According to DFT-PBEsol, MoRu (11-20) [P-6m2, #187] (5.5 Å thick layer) has a vacuum work function of 4.43 eV. According to RPBE, TiVSi2 (100) [Immm, #71] (5.1 Å thick layer) has a vacuum work function of 3.96 eV. At the DFT-r2SCAN level, Ti2SiGe3 (100) [C2, #5] (6.5 Å thick layer) shows a vacuum work function of 4.32 eV. At the DFT (LDA) level, the (010) surface of HfTiN2 [C2/m] (7.7 Å film) shows a vacuum work function of 3.69 eV. At the DFT-PBE level, calcium diantimonide (010) [P21/m, #11] (8.6 Å thick layer) shows a vacuum work function of 3.78 eV. According to HSE03, a 2D sheet of Nb2SSe3 (remark: doubtful: this k-mesh is coarse for a metal) has a vacuum work function of 5.70 eV. According to DFT-PBE, KMnS2 (001) [C2/c, #15] (9.7 Å thick layer) has a vacuum work function of 4.53 eV. At the DFT (LDA) level, Ru3Ni (110) [Cmc21, #36] (9.0 Å thick layer) shows a vacuum work function of 4.82 eV. At the DFT-r2SCAN level, the (001) surface of Mg4Ni3 [C2/m] (16.0 Å film) shows a vacuum work function of 3.82 eV. At the DFT-PBE level, TiPdSi2 (100) [Pmn21, #31] (7.8 Å thick layer) shows a vacuum work function of 4.57 eV. According to DFT-PBE, TiNbN2 (11-20) [P-6m2, #187] (4.4 Å thick layer) has a vacuum work function of 3.39 eV. At the SCAN level, a (111)-oriented slab of ZrIr3 (≈9 Å thick, Ir → Cd substitution at the outermost Ir sites) shows a vacuum work function of 4.33 eV.